DFT results

Crystal & Space group & Case & Theory & Remark & Result \\
\hline
Hf1 Mo1 Se2 Te2 & - & two-dimensional structure & HSE06 & doubtful: this k-mesh is coarse for a metal & vacuum work function 4.67 eV \\
Ge3 Si1 Sn2 & P3m1, #156 & - & PBEsol & - & mean atomic volume 26.0 A^3/atom \\
Bi1 Cl1 & C2/m, #12 & neutral missing Bi atom (3-fold site), Cl-rich limit, 24-atom supercell & MACE-MPA-0+D3(BJ) (machine-learned potential) & - & defect formation enthalpy ΔHf -0.44 eV \\
Cu1 Sn4 & Ccce, #68 & (110) surface, 11.1 Å thick film & PBEsol & - & vacuum work function 4.21 eV \\